Computed values

harmonic transition-state theory on optB88-vdW//rev-vdW-DF2 gives the reaction CHC(CF3)(O)O* → CF3C(O)O* + CH* on Ir(100) (remark: the same calculation in rev-vdW-DF2 missed its lab check on barriers) a log10 of the forward rate constant in s⁻¹ (200 °C) of 7.9, a log10 of the forward rate constant in s⁻¹ (300 °C) of 8.9, a log10 of the forward rate constant in s⁻¹ (400 °C) of 9.6 and a log10 of the backward rate constant in s⁻¹ (300 °C, per site at unit coverages) of -2.4.

harmonic transition-state theory on r²SCAN+rVV10//rev-vdW-DF2 predicts that the bond-breaking step HCHO* → HCO* + H* on oxygen-precovered ruthenium (0001), 11.8 O nm⁻² (1.02 nm² surface supercell) (remark: the same calculation in rev-vdW-DF2 missed its lab check on clean surfaces' barriers; the barrier may be too high, as the path starts above the reactants' lowest state) has a log10 of the forward rate constant in s⁻¹ (200 °C) of 8.1, a log10 of the forward rate constant in s⁻¹ (300 °C) of 9.1, a log10 of the forward rate constant in s⁻¹ (400 °C) of 9.8 and a log10 of the backward rate constant in s⁻¹ (300 °C, per site at unit coverages) of 7.0.

harmonic transition-state theory on optB88-vdW//rev-vdW-DF2 predicts that the reaction MoO2(acac)2* → MoO2(CH3C(O)CHC(CH2)O)(acac)* + H* on Mo(321) precovered with 5.4 Si per nm² (1.67 nm² cell, acac: acetylacetonate) (remark: the same calculation in rev-vdW-DF2 missed its lab check on clean surfaces' barriers; may be too fast, as any rise to the separated fragments isn't counted) has a log10 of the forward rate constant in s⁻¹ (200 °C) of 6.7, a log10 of the forward rate constant in s⁻¹ (300 °C) of 7.6, a log10 of the forward rate constant in s⁻¹ (400 °C) of 8.3 and a log10 of the reaction probability per collision from the gas (300 °C) of 0.0.

harmonic transition-state theory on rev-vdW-DF2 gives the reaction RhCl(CO)2* + H* → Rh(CO)2* + HCl* on Rh(100) (remark: this method missed its lab check on barriers; close to its periodic image, so may depend on the cell's size; the path's real top is probably higher; only an estimate, as no saddle converged; a reactant or product has no intact minimum) a log10 of the forward rate constant in s⁻¹ (200 °C, per site at unit coverages) of -2.2, a log10 of the forward rate constant in s⁻¹ (300 °C, per site at unit coverages) of 0.7 and a log10 of the forward rate constant in s⁻¹ (400 °C, per site at unit coverages) of 2.8.

harmonic transition-state theory on RPBE//rev-vdW-DF2 gives CHC* → C2* + H* on the Mo/Si-terminated (110) surface of tetragonal MoSi2 a log10 of the forward rate constant in s⁻¹ (200 °C) of 2.8, a log10 of the forward rate constant in s⁻¹ (300 °C) of 4.7, a log10 of the forward rate constant in s⁻¹ (400 °C) of 6.0 and a log10 of the backward rate constant in s⁻¹ (300 °C, per site at unit coverages) of 5.8.

harmonic transition-state theory on rev-vdW-DF2 gives the reaction AlI3* → AlI2* + I* on Al-terminated θ-CuAl2(001) precovered with 2.2 Me-amd per nm² (1.83 nm² cell, Me-amd: N,N'-dimethylacetamidinate) (remark: this method missed its lab check on clean surfaces' barriers; the layer rearranges into a higher form than its reference, and a lower one may exist; the layer has a lower arrangement that the search missed; may be too fast, as any rise to the separated fragments isn't counted) a log10 of the forward rate constant in s⁻¹ (200 °C) of 8.4, a log10 of the forward rate constant in s⁻¹ (300 °C) of 9.1 and a log10 of the forward rate constant in s⁻¹ (400 °C) of 9.7.

harmonic transition-state theory on r²SCAN+rVV10//rev-vdW-DF2 gives the reaction CH2C(CH)CH2* → CH2C(C)CH2* + H* on Al/Cu-terminated η2-CuAl(001) (axes b < c < a) (remark: the same calculation in rev-vdW-DF2 missed its lab check on barriers) a log10 of the forward rate constant in s⁻¹ (200 °C) of -1.3, a log10 of the forward rate constant in s⁻¹ (300 °C) of 1.3, a log10 of the forward rate constant in s⁻¹ (400 °C) of 3.1 and a log10 of the backward rate constant in s⁻¹ (300 °C, per site at unit coverages) of 6.5.

harmonic transition-state theory on r²SCAN+rVV10//rev-vdW-DF2 gives the reaction cyclo[CH2CH2CH2CH2CH]* → cyclo[CH2CH2CH2CHCH]* + H* on Si/Ti-terminated C54-TiSi2(131) (axes a < b < c) (remark: the same calculation in rev-vdW-DF2 missed its lab check on barriers) a log10 of the forward rate constant in s⁻¹ (200 °C) of 6.8, a log10 of the forward rate constant in s⁻¹ (300 °C) of 8.2, a log10 of the forward rate constant in s⁻¹ (400 °C) of 9.1 and a log10 of the backward rate constant in s⁻¹ (300 °C, per site at unit coverages) of 9.4.

harmonic transition-state theory on r²SCAN+rVV10//rev-vdW-DF2 gives ZrF4* → ZrF3* + F* over the clean Al-terminated D023-ZrAl3(110) surface (remark: the same calculation in rev-vdW-DF2 missed its lab check on barriers) a log10 of the forward rate constant in s⁻¹ (200 °C) of 1.0, a log10 of the forward rate constant in s⁻¹ (300 °C) of 3.3, a log10 of the forward rate constant in s⁻¹ (400 °C) of 4.9, a log10 of the backward rate constant in s⁻¹ (300 °C, per site at unit coverages) of 9.1 and a log10 of the reaction probability per collision from the gas (300 °C) of 0.0.

harmonic transition-state theory on RPBE//rev-vdW-DF2 gives the reaction Ni(dmap)2* → Ni(CH3N(CH3)CH2C(CH3)O)(dmap)* + H* on Ni/Si-terminated NiSi(010) (axes b < a < c) (dmap: 1-dimethylamino-2-propoxide) (remark: a much lower path may exist; may include a sideways shift of the top layer, which this method favours) a log10 of the forward rate constant in s⁻¹ (200 °C) of 0.8, a log10 of the forward rate constant in s⁻¹ (300 °C) of 3.0, a log10 of the forward rate constant in s⁻¹ (400 °C) of 4.6, a log10 of the backward rate constant in s⁻¹ (300 °C, per site at unit coverages) of 1.1 and a log10 of the reaction probability per collision from the gas (300 °C) of -1.2.

harmonic transition-state theory on r²SCAN+rVV10//rev-vdW-DF2 gives the reaction Ru(Me-amd)2(CO)2* → Ru(CH3NC(CH3)NCH2)(Me-amd)(CO)2* + H* on Al-terminated RuAl(100) precovered with 4.3 C2H5 per nm² (1.61 nm² cell, Me-amd: N,N'-dimethylacetamidinate) (remark: the same calculation in rev-vdW-DF2 missed its lab check on clean surfaces' barriers; may be too fast, as any rise to the separated fragments isn't counted) a log10 of the forward rate constant in s⁻¹ (200 °C) of -4.5, a log10 of the forward rate constant in s⁻¹ (300 °C) of -2.1, a log10 of the forward rate constant in s⁻¹ (400 °C) of -0.4 and a log10 of the reaction probability per collision from the gas (300 °C, if the layer doesn't block it) of -12.8.